DFT results

[PBEsol ΔSCF on r²SCAN+rVV10 geometries] hydroxylated (0001) surface of α-Al2O3 with a bridging OH density of 15.3 nm⁻², Al atom (in C2H6Al; bonded to 2 C, and to 2 O of the surface) of the adsorbed product of the step O-SiMe3* + AlMe3 → O-AlMe2* + SiMe4 (earlier: SiMe3(NMe2) binds at O-H and loses NMe2 as HNMe2), surface coverage 0.73 nm⁻² (remark: not checked against measurements; the product may have lower forms): core-level Al 2p3/2 binding-energy shift (relative to Al bonded to 3 C in gaseous AlMe3) = -2.19 eV
[HSE06 ΔSCF on r²SCAN+rVV10 geometries] AlN(0001), with three F for every four top Al atoms, surface Al atom (bonded to 3 N and F; 1.9 Å below the adsorbate-free surface's top heavy atom; one of 2 alike) beside reacted SiCl4 (split into Cl3Si (on F) and Cl (on Al)), coverage 1.00 per nm² (remark: its lab check passed, but had no case like this; the slab has an unscreened polarization field; the slab's own field lowers the top's lines by roughly 0.55 eV against the substrate's; other products may be lower): core-level Al 2p3/2 binding-energy shift (relative to the substrate's own line) = 0.78 eV